First-principles data

amorphous HfO2 with 6.7×10¹⁴ OH/cm², reaction O-[C4H12NSi]* + MoO2Cl2 → O-MoO2Cl* + [C4H12NSi]Cl at a full inhibitor layer of bis(dimethylamino)dimethylsilane (bound by SiMe2(NMe2)2 + H* → SiC4H12N* + C2H7N; 1.7 per nm²), less one molecule per cell,, 1.19 nm² cell / optB88-vdW//r2SCAN+rVV10 (remark: not checked against measurements; one patch of a glass that a learned potential made) / E_TS relative to the separated reactants: 0.41 eV / activation barrier from the adsorbed state: 1.91 eV / ΔE, separated reactants → adsorbed products: -0.72 eV / net reaction energy with reactants and products at infinite separation: 0.35 eV